{"compound": "CaFH₂Rb", "space_group": "P4/mmm", "system": "Sb substituting for Ca, 1 of 6 replaced", "method": "PBEsol", "remark": "doubtful: it relaxed to a cell whose proportions differ from the given one's by over 8%", "total spin magnetic moment of the cell [Bohr magnetons]": 1, "largest on-site spin moment [Bohr magnetons]": 0.207}